First-principles data

isolated neutral F–Pt diatomic system, state: lowest found, energy reference: free atoms
functional: scalar-relativistic LDA
remark: not checked against measurements
interaction energy (0.25 Å apart): 6731.4 eV
interaction energy (0.3 Å apart): 4326.0 eV
interaction energy (0.35 Å apart): 2886.7 eV
interaction energy (0.4 Å apart): 2003.6 eV
interaction energy (0.45 Å apart): 1432.0 eV
interaction energy (0.5 Å apart): 1040.1 eV